At the optB86b-vdW level, TiPt3In2 (P4/mmm) (lattice parameters set to TiRh3In2 values) shows a density of states within about 0.2 eV of the Fermi level of 0.572 states/eV per atom.
At the MS-B86bl level, ZrAuLi (I4mm) (lattice parameters set to ZrAuCu values) (remark: doubtful: the average over energy may be far from the value at the Fermi level itself, and can even change the other way) shows a density of states within about 0.2 eV of the Fermi level of 0.484 states/eV per atom.
According to optPBE-vdW, GaGeAs (R-3m) (lattice parameters set to GaGeSb values) has a density of states within about 0.2 eV of the Fermi level of 0.059 states/eV per atom.
At the DFT (PBEsol) level, NbRh3In2 (P4/mmm) shows a density of states within about 0.2 eV of the Fermi level of 0.543 states/eV per atom, a shear modulus (Hill average) of 76.60 GPa, a Young's modulus (Hill average) of 202.7 GPa, an elastic constant C11 of 287.4 GPa, an elastic constant C12 of 123.7 GPa and an elastic constant C13 of 160.3 GPa.
At the AM05 level, ordered ScP0.25As0.75 (Cmmm) (uniaxial strain ε = -1.5% along [010]) shows a density of states within about 0.2 eV of the Fermi level of 0.138 states/eV per atom.
At the DFT (r2SCAN) level, Pd2CoNi (C2/m) shows a density of states within about 0.2 eV of the Fermi level of 0.658 states/eV per atom, a mean Fermi velocity of 3.635 10⁵ m/s, a spin polarisation near the Fermi level of -60.35 % and a largest spin moment on one atom of 2.130 μB.
At the SOGGA11 level, Zr5In (Cmmm) (remark: doubtful: the average over energy may be far from the value at the Fermi level itself, and can even change the other way) shows a density of states within about 0.2 eV of the Fermi level of 1.221 states/eV per atom.
At the r2SCAN+SOC level, PtTiCuAl3 (Pmm2) shows a density of states within about 0.2 eV of the Fermi level of 0.465 states/eV per atom.
At the DFT (r2SCAN) level, ScAuAg (I4mm) (-2% uniaxial strain along [110]) shows a density of states within about 0.2 eV of the Fermi level of 0.341 states/eV per atom, a mean Fermi velocity of 5.795 10⁵ m/s, an energy relative to the unstrained cell of 4.242 meV/atom and a uniaxial stress, positive in tension of -3.742 GPa.
At the rMS-RPBEl level, NbZn2Mg (P4/mmm) (lattice parameters set to NbZn2Al values) shows a density of states within about 0.2 eV of the Fermi level of 0.422 states/eV per atom and a mean Fermi velocity of 4.510 10⁵ m/s.
At the DFT (PBEsol) level, V2PdN (P63/mmc) shows a density of states within about 0.2 eV of the Fermi level of 0.629 states/eV per atom, a shear modulus (Hill average) of 110.1 GPa, a Young's modulus (Hill average) of 286.3 GPa, an elastic constant C11 of 407.2 GPa, an elastic constant C12 of 151.9 GPa and an elastic constant C13 of 153.4 GPa.
At the DFT (r2SCAN) level, Nb4B2SnSb (P-6m2) shows a density of states within about 0.2 eV of the Fermi level of 0.312 states/eV per atom.
According to DFT (r2SCAN), Fe2CoGe (P4/mmm) (-1% equibiaxial strain in (100)) has a density of states within about 0.2 eV of the Fermi level of 0.647 states/eV per atom, a mean Fermi velocity of 4.193 10⁵ m/s, a spin polarisation near the Fermi level of -46.90 %, a largest spin moment on one atom of 2.894 μB, an energy relative to the unstrained cell of 1.521 meV/atom and a mean in-plane stress, positive in tension of -1.900 GPa.
At the DFT (r2SCAN) level, YNi2Si2 (I4/mmm) shows a density of states within about 0.2 eV of the Fermi level of 0.585 states/eV per atom.
At the rVV10 level, Mo2ReSSe5 (Cm) (-1.6% equibiaxial strain in (001)) shows a density of states within about 0.2 eV of the Fermi level of 0.468 states/eV per atom, an energy relative to the unstrained cell of 4.547 meV/atom and a mean in-plane stress, positive in tension of -2.358 GPa.
According to r2SCAN-L, TiPt3 (I4/mmm) has a density of states within about 0.2 eV of the Fermi level of 0.577 states/eV per atom and a mean Fermi velocity of 3.429 10⁵ m/s.